Simulation summary

r2SCAN+rVV10 gives rubidium azide (No. 12) a net magnetic moment μ of 0.00 μB per atom.

r2SCAN+D4 gives dithionitronium hexafluoroarsenate (No. 12) a net magnetic moment μ of 0.00 μB per atom.

r2SCAN+rVV10 predicts that CuHfTaS5 (No. 11) has a net magnetic moment μ of 0.00 μB per atom.

r2SCAN+rVV10 gives RbRh2Sb2 (No. 139) a net magnetic moment μ of 0.00 μB per atom.

DFT-r2SCAN predicts that Li2TlYO4 (No. 119) has a net magnetic moment μ of 0.00 μB per atom.

DFT-r2SCAN gives NaSnS2 (R-3m) a net magnetic moment μ of 0.00 μB per atom.

r2SCAN+rVV10 predicts that NbO2(ClO2) (No. 11) has a net magnetic moment μ of 0.00 μB per atom.

r2SCAN+D4 gives 3C-gallium monophosphide a net magnetic moment μ of 0.00 μB per atom.